Calculated properties

harmonic transition-state theory on RPBE//rev-vdW-DF2 gives the reaction Ir(EtCp)(chd)* → Ir(cyclo[C(CHCH3)CHCHCHCH])(chd)* + H* on Ir(211) (chd: 1,3-cyclohexadiene) (remark: an adsorbate's ring lies on the surface, and has nearly left its metal; the saddle is mainly another motion than the bond's breaking) a log10 of the forward rate constant in s⁻¹ (200 °C) of 8.4, a log10 of the forward rate constant in s⁻¹ (300 °C) of 9.1, a log10 of the forward rate constant in s⁻¹ (400 °C) of 9.5 and a log10 of the backward rate constant in s⁻¹ (300 °C, per site at unit coverages) of -1.5.